Nb3SI3Cl4 (P3m1, no. 156) by r²SCAN+rVV10 → layer thickness between outermost nuclei 3.27 Å, layer strain when freed 0.0 %, layer spacing in the crystal 6.35 Å, shortest contact between layers 3.70 Å
Sr2ZnO2IBr (I4mm, no. 107) by r²SCAN+rVV10 → layer thickness between outermost nuclei 6.30 Å, layer strain when freed -0.4 %, layer spacing in the crystal 8.95 Å, shortest contact between layers 3.99 Å
CsHg2F7 (Cmmm, no. 65) by r²SCAN+rVV10 → layer thickness between outermost nuclei 4.75 Å, layer strain when freed -1.0 %, layer spacing in the crystal 6.41 Å, shortest contact between layers 2.51 Å
YZnPS (R-3m, no. 166) by r²SCAN+rVV10 → layer thickness between outermost nuclei 9.49 Å, layer strain when freed -0.2 %, layer spacing in the crystal 12.46 Å, shortest contact between layers 3.80 Å